Computed values

HSE06 gives an O vacancy near the interface of amorphous SiO2 on amorphous InGaZnO4 (model 2) (3.2 Å into the amorphous InGaZnO4 from interface 1, at a site bonded to 2 Ga + 1 Zn) (remark: one site in one model; a metastable level; the glass itself may hold the carrier; a nearby site is lower; a lower state of another sort isn't counted; not converged with the cell's size; a lower structure may be missing; this method missed its lab check; includes rebonding) a vertical defect level above the valence band edge of amorphous InGaZnO₄, charge state +1 to +2 of 0.92 eV, a lattice relaxation energy following the vertical +1 → +2 transition of 1.55 eV and a total mass-weighted displacement, +2/+1 of 27.9 amu^½ Å.